Simulation summary

## Ti + Hf system (two neutral atoms in free space), lowest-energy state found, zero impact parameter, as a function of c.m. collision energy
scalar-relativistic MP2 results
remark: not checked against measurements; lacks spin-orbit coupling, which matters here; far from CCSD(T), as second order isn't enough
classical turning point at 3 eV: 1.589 Å
classical turning point at 10 eV: 1.458 Å
classical turning point at 30 eV: 1.282 Å

## amorphous phase of InGaZnO4 (270 K/ps quench), In atom (with a share of the trapped electrons; neighbours O at 2.12, 2.13, 2.14 and 2.18 Å; nearest metal In at 3.08 Å; 1.67 Å from the defect) at an O vacancy (charge 0; the missing O was bonded to 2 In and 1 Ga; nearest metals In at 1.7 Å, In at 1.8 Å, Ga at 2.4 Å, Ga at 3.5 Å and In at 3.7 Å)
HSE06 ΔSCF on r2SCAN geometries results
remark: not checked against measurements; a learned potential made the glass; includes a lasting rearrangement of the glass
In 3d binding energy relative to the average for indium in the defect-free film: -0.18 eV

## bare NiAl (110) substrate, surface Al atom (bonded to 6 Ni and 2 Al, and to F of the adsorbate; 0.3 Å above the adsorbate-free surface's top heavy atom) beside reacted hexafluorobutadiene (split into 2 × F (on Al) and C4F4 (on Al and Ni)), θ = 1.08 nm⁻²
PBEsol ΔSCF on r2SCAN+rVV10 geometries results
remark: its lab check passed, but had no case like this; other products may be lower
XPS chemical shift of Al 2p3/2 from the substrate component: 0.16 eV

## yttrium palladium sulfide YPd3S4 (space group #223), structure optimized with r2SCAN
r2SCAN with spin–orbit coupling results
areal ballistic conductance for transport normal to the (001) plane: 0.230 ×10¹⁵ S/m²
areal ballistic conductance for transport normal to the (110) plane: 0.256 ×10¹⁵ S/m²
areal ballistic conductance for transport normal to the (111) plane: 0.272 ×10¹⁵ S/m²

## gas-phase dissociation GeMeCl2 → GeCl2 + CH3
CCSD(T)//ωB97X-D3(BJ) results
remark: not checked against measurements
bond dissociation energy at 0 K: 1.25 eV

## germanium (space group #227), Frank partial bounding an intrinsic stacking fault, Burgers vector 1/3⟨111⟩, line along ⟨110⟩, fault plane (111), core structure: 5/7 ring, with every atom fourfold, dipole array with cores 17 Å apart
dielectric-dependent r2SCAN hybrid on r2SCAN geometries results
remark: the same calculation in r2SCAN missed its lab check; the cell has little or no gap, so it may not be converged; an electronic state is unsure; the structures' cores lie at unlike spacings
ΔE_core per unit dislocation length, referenced to the core configuration most stable in r2SCAN: 0.053 eV/Å

## first intermediate in the aqueous cleavage of the Si-O bond of SiF2-O in the ring SiF2O(SiH2O)3 (a cluster model of SiO2) by water (helped by H3PO4), 3 further explicit waters, etchant at 1 mol/L, associative path; at this point: adduct
B3LYP-D4/C-PCM results
Si–O(leaving group) distance: 1.672 Å

## reaction RhCl(CO)2* + O* → RhCl(CO)* + CO2* on Rh(111) precovered with 6.0 O per nm², cell cross-section 1.01 nm^2
harmonic transition-state theory on r2SCAN+rVV10//rev-vdW-DF2 results
remark: the same calculation in rev-vdW-DF2 missed its lab check on clean surfaces' barriers; the layer rearranges into a higher form than its reference, and a lower one may exist; the barrier may be too low, as DFT didn't follow the whole path; the slab's lower magnetic state isn't used; may be too fast, as any rise to the separated fragments isn't counted
log10(kf/s⁻¹) at 200 °C, per site at unit coverages: -1.2
log10(kf/s⁻¹) at 300 °C, per site at unit coverages: 1.3
log10(kf/s⁻¹) at 400 °C, per site at unit coverages: 3.0

## Li-Tl compound LiTl (space group #221), structure optimized with r2SCAN
r2SCAN with spin–orbit coupling results
Fermi velocity averaged over the Fermi surface: 13.0 ×10⁵ m/s

## bare TiC(100), reaction BuSH → SBu* + H* (by S-H scission; BuSH = butanethiol), 1.21 nm² cell, gas at 10 Pa
transition-state theory on r2SCAN+rVV10 results
remark: this method missed its lab check on sticking probabilities; the product can fall back, so it assumes a further step that takes 1 s
log10 of the site-normalised net rate (s⁻¹) at 150 °C, parallel reactions not considered: 4.4
log10 of the site-normalised net rate (s⁻¹) at 250 °C, parallel reactions not considered: 2.3
log10 of the site-normalised net rate (s⁻¹) at 350 °C, parallel reactions not considered: -0.3
log10 of the site-normalised net rate (s⁻¹) at 450 °C, parallel reactions not considered: -2.1

## β-silicon carbide, Cr substitutional on C (Cr_C), defect charge +1, 2S = 3, off-center Cr (vacancy-interstitial-like geometry), phonon-carrier scattering not included
PBEsol (partly with r2SCAN force constants) + T-matrix and Boltzmann transport results
remark: the same calculation in r2SCAN missed its lab check on dopants that give free carriers; the defect's scattering is probably a little low; leaves out scattering by the defect's spin or reorientation; may not be converged in the phonon mesh; rough, as it's largely extrapolated to long waves
κ_lat(300 K) at a defect concentration of 1×10²¹ cm⁻³: 44.1 W/m·K

## reaction MoClBr(g) + e⁻ → MoBr⁺(g) + Cl⁻(g) + e⁻
r2SCAN-D4//ωB97X-D3(BJ) results
remark: not checked against measurements
thermochemical reaction threshold ΔE(0 K): 8.61 eV

## amorphous Ga-Zn oxide (Ga:Zn = 1:2), O atom (bonded to 1 Ga and 3 Zn; 3.86 Å from the defect) at interstitial H (charge +1; as a hydroxyl; nearest metals Zn at 2.3 Å, Ga at 2.4 Å, Ga at 2.8 Å, Zn at 3.0 Å and Zn at 3.1 Å)
r2SCAN results
remark: such values missed their lab check; a learned potential made the glass; includes a lasting rearrangement of the glass
¹⁷O QCC (C_Q): -1.80 MHz
EFG asymmetry parameter η: 0.57

## bare Mo(110), reaction Mo(C6H6)2 → C12H11Mo* + H* (by C-H scission), 1.12 nm² cell
r2SCAN+rVV10 results
remark: crowded by its periodic images
Bader partial charge on the reacting Mo atom in the transition-state structure: 0.22 e
Bader partial charge on the reacting C atom in the transition-state structure: -0.35 e
Bader partial charge on the reacting H atom in the transition-state structure: -0.13 e

## monoclinic arsenic tritelluride, P interstitial (P_i)
DD-RSH-CAM results
remark: this charge state isn't settled
nearest-neighbour distance dNN of P (neighbour: Te), charge +3: 2.46 Å
nearest-neighbour distance dNN of P (neighbour: As), charge -1: 2.41 Å

## gaseous Rh(Me-amd)(CO)⁻, doublet, anion of: carbonyl(N,N'-dimethylacetamidinato)rhodium
ωB97X-D3(BJ) results
Hirshfeld charge of the rhodium atom: -0.05 e
Hirshfeld charge on the N,N'-dimethylacetamidinato ligand: -0.54 e
q_Hirshfeld(CO): -0.42 e
Hirshfeld spin population on the Rh atom: 0.87
Hirshfeld spin population on the N,N'-dimethylacetamidinato ligand: 0.09
Hirshfeld spin density on the CO ligand: 0.04

## silicon (space group #227), ordered alloy formed by replacing 1 out of every 32 Si atoms with Ge, electrically neutral I-43m cell of Si31Ge, shear loading along [11-2] on (111), fully relaxed apart from the imposed shear
RPBE results
remark: not checked against measurements; earlier instabilities weren't tested
ideal shear strength (first maximum of the true stress): 7.70 GPa
shear strain (engineering) at peak stress: 31.5 %
Δτ_ideal/τ_ideal(pure host): -1.3 %

## ZrB2 (space group P6/mmm), Mo migration by the interstitial mechanism
HSE06 on r2SCAN geometries results
remark: not checked against measurements; a hybrid on so coarse a k-mesh is unreliable in a metal
migration energy in the (001) plane: 1.72 eV

## wurtzite AlN with La on 33.3% of the cation sites, (0001) film at -3% biaxial strain, one quasi-random Al32La16N48 cell
r2SCAN+rVV10 results
average Born effective charge of Al perpendicular to the c axis: 2.63 e
mean BEC of Al along c: 2.78 e
average Born effective charge of La perpendicular to the c axis: 3.88 e
mean BEC of La along c: 4.00 e
average Born effective charge of N perpendicular to the c axis: -3.04 e
mean BEC of N along c: -3.19 e

## Pca2₁ Hf0.5Zr0.5O2 with Ca on 6.25% and W on 6.25% of the cation sites, unstressed, one Hf14Zr14Ca2W2O64 SQS, uniform polarization inversion, polar → tetragonal → reversed polar
r2SCAN results
remark: the same calculation in r2SCAN+rVV10 missed its lab check; real films switch at far lower fields
ideal coercive field from the steepest point of the switching energy profile, forward: 7.3 MV/cm
intrinsic coercive field from max. dE/dP along the path, backward switching: 7.0 MV/cm

## post-reactive complex for MoO2Br2 + SiH(NH2)3 → MoH(O)2Br + SiBr(NH2)3 (gas phase), singlet; second reactant: a molecular model of a hydride on nitride; surface modeled: silicon nitride
PBE0-D3(BJ)//ωB97X-D3(BJ) results
remark: not checked against measurements
enthalpy change from the free reactants at 298 K: -83.3 kJ mol⁻¹

## gaseous Ru(chd)⁻, doublet, anion of: (1,3-cyclohexadiene)ruthenium
PBE0-D3(BJ)//ωB97X-D3(BJ) results
Eel(quartet) − Eel(doublet): 0.37 eV

## gaseous B2H6, name: diborane
r2SCAN-D4//ωB97X-D3(BJ) results
AIE: 10.75 eV

## cadmium telluride (space group #216), 1/2[1-10](111) slip, shuffle plane, n-type with a carrier density of 10×10²⁰ cm⁻³
LDA on r2SCAN geometries results
remark: not checked against measurements
unstable stacking fault energy γ_usf with in-plane relaxation also allowed: 198 mJ/m²

## anatase TiO2(001) surface hydroxylated with 4.7 singly coordinated (terminal) OH per nm², reaction O-H* + TiCl4 → O-TiCl3* + HCl (first ligand exchange), periodic surface cell, 1.28 nm²
HSE06-D3(BJ)//r2SCAN+rVV10 results
remark: not checked against measurements; a more strongly bound state lies off this path
adsorption energy before reaction (negative if bound): -1.03 eV

## [Ir(NH3)3(H2O)3]⁴⁺(aq), S = 1/2 state in an octahedral environment
B3LYP-D4/C-PCM with no outer waters results
shortest bond length from Ir to ammonia: 2.046 Å
longest bond length from Ir to ammonia: 2.063 Å
d_min(Ir–OH2): 2.008 Å
maximum Ir–O(water) bond length: 2.099 Å

## cubic gallium phosphide, Al diffusing interstitially, path: the lowest for long-range travel, charge +3
HSE06 results
remark: not checked against measurements
ΔP_min, lowest principal value of the transition-state elastic dipole tensor less the orientational average of the ground-state one (P > 0 for expansion): -1.6 eV
middle principal value of the elastic dipole difference between the transition state and the orientational average of the ground state, positive for expansion: 0.8 eV
ΔP_max, largest principal elastic dipole of the transition state after subtracting the orientation-averaged ground-state dipole (positive for dilatation of the crystal): 0.8 eV

## aqueous Ge-Si scission with F⁻ as the etching species (GeH(OH)2-SiH3 cluster for SiGe), 3 additional explicit waters, etchant concentration 1 mol/L, direct mechanism with no adduct formation, alternative to the lowest-energy path located
DLPNO-CCSD(T)/CBS//B3LYP-D4 plus ωB97M-V/SMD solvation results
remark: this method missed its lab check; ωB97M-V's barriers for Ge and SiGe are far above those from measured etch rates
Gibbs free energy barrier at 25 °C (largest rise from the reactants or any preceding minimum): 142.6 kJ mol⁻¹

## gaseous ZrCp(NH2), name: amido(cyclopentadienyl)zirconium
r2SCAN-D4//ωB97X-D3(BJ) results
remark: not checked against measurements; a ground state's spin is unsure
adiabatic electron affinity (AEA): 0.35 eV
vertical electron detachment energy of the anion: 0.35 eV

## a layer of atomic N on the Ni/Si-terminated NiSi(111) surface, axes b < a < c, 10.4 N atoms/nm²
r2SCAN+rVV10 on rescaled rev-vdW-DF2 geometries results
remark: the same calculation in rev-vdW-DF2 missed its lab check on pure metals
mean adsorption energy per N atom (N taken from gaseous NH3 minus 3/2 H2, negative if exothermic): 0.18 eV

## aqueous conversion of [Ge(C2O4)(OH)2(H2O)2] (octahedral, singlet, ligand bound by 2 carboxyl O) to [Ge(C2O4)(OH)2(H2O)] (trigonal bipyramidal, singlet, ligand bound by 2 carboxyl O), balanced by liquid water; ligand, in any protonation state: oxalate
LC-ωPBE-D3(BJ)/SMD//B3LYP-D4 with no outer waters results
remark: not checked against measurements
change in standard Gibbs free energy at 25 °C: -16.6 kJ mol⁻¹

## amorphous Ga-Zn-O with Ga:Zn = 5:1, O atom (bonded to 1 Ga and 2 Zn; to 2 Ga and 2 Zn without the defect; 2.58 Å from the defect) at an O vacancy holding one H (charge +1; as H on metal; the missing O was bonded to 2 Ga and 2 Zn; nearest metals Ga at 1.9 Å, Zn at 2.0 Å, Zn at 2.3 Å, Ga at 2.4 Å and Ga at 3.2 Å)
HSE06 on r2SCAN geometries results
remark: such values missed their lab check; a learned potential made the glass
¹⁷O QCC (C_Q): 5.46 MHz